First-principles data

orthorhombic ZrO2 in #60 by DFT-r2SCAN -> net magnetic moment 0.0 μB/atom
orthorhombic In2SbN in #33 by DFT-r2SCAN -> bulk modulus 77 GPa
hexagonal Sb2Te in #164 by r2SCAN+D4 -> shear modulus 22 GPa, Young's modulus 54 GPa
cubic In5Cs3Cl12 in #229, (111) surface plane by r2SCAN+rVV10 (remark: perhaps lowered by a distortion) -> surface energy 0.1 J/m2